Calculated properties

PdPtIr2 [P4/mmm, No. 123], in the Ir2PtNi lattice | PBEsol | density of electronic states g(E) within roughly 0.2 eV on either side of the Fermi level: 1.047 states/eV per atom | mean magnitude of the group velocity on the Fermi surface: 4.347 10⁵ m/s
HgMg3Se4 [Pmm2, No. 25] | HSE06 | calculated band gap: 2.25 eV
MnCa2O3 [Immm, No. 71], +3.6% uniaxial strain parallel to [010] | r2SCAN | net spin moment: 0.00 μ_B/atom
Hg2MgSTe2 [Cm, No. 8], at 0.5 GPa | PET-OMAD-S (machine-learned potential) | volume per atom: 30.3 A^3/atom
CsBe4As3 [P4/mmm], +1.5% uniaxial strain along [001] | GLLB-SC | calculated band gap: 1.19 eV
Ba3Sr2CaPd3Ag3 [C2], +1% biaxial strain in the (100) plane | PBEsol | density of electronic states g(E) within roughly 0.4 eV on either side of the Fermi level: 0.511 states/eV per atom | energy relative to the unstrained structure: 1.192 meV/atom | average in-plane stress (tensile positive): 0.632 GPa
Pd7Ge2Si2 [P3m1] | SevenNet-l3i5 (machine-learned potential) (remark: doubtful: it relaxed to a cell whose proportions differ from the given one's by over 8%; without LO-TO splitting) | highest phonon wavenumber at q = 0 (without LO–TO splitting): 323 cm^-1
WAl3Sc3O12 [R3, No. 146] | r2SCAN (remark: doubtful) | electron effective mass m*: 5.55 mₑ